First-principles data

## interfacial Ga in the Mo(110)/Ti-TiN(111) coincidence interface (Ti-terminated TiN), most stable site, solute coverage 1 atom per 0.98 nm², 14:13 coincidence cell, 0.8° rotation, TiN strained 0.2% and -2.7%
r2SCAN results
remark: an idealized interface, with no sites tried inside the TiN
shortest Ga-Mo distance from the solute: 2.71 Å
shortest Ga-Ti distance from the solute: 2.71 Å
shortest Ga-N distance from the solute: 3.52 Å
Bader charge of the Ga solute: -0.54 e
Voronoi volume of the Ga solute: 16.3 Å³